DFT results

We ran HSE06 (partly with r2SCAN force constants) + T-matrix and Boltzmann transport on the C vacancy in 4H-silicon carbide (polytype 4H, site C_h, q = +2, carrier scattering excluded, direction-averaged) (remark: the same calculation in r2SCAN missed its lab check on dopants that give free carriers; the defect's scattering is probably a little low; from a small supercell, whose images affect the defect strongly; a lower structure may have been missed; this charge state may not be the stable one) and found that its phononic thermal conductivity at 300 K with 1 × 10¹⁷ defects per cubic centimeter is 469 W m-1 K-1, its 300 K lattice thermal conductivity at a defect density of 1E18 cm-3 is 449 W m-1 K-1, its lattice thermal conductivity κl (300 K, 1e19 defects/cm³) is 355 W m-1 K-1 and its phononic thermal conductivity at 300 K with 1 × 10²⁰ defects per cubic centimeter is 190 W m-1 K-1.